DFT results

Experimentally, CoFe (wairauite, Pm-3m) has a density of 8.23 g/cm³ (calculated from X-ray cell). Within GGA-PBE, CoFe in P21/m, monoclinic is found to have an a of 2.470 Å, a cell parameter along the b axis of 4.014 Å, a cell parameter along the c axis of 4.703 Å, a mass density of 8.314 g/cm^3, an avg. NN distance r_NN of 2.431 Å and a lattice angle β of the conventional cell of 100.5 °.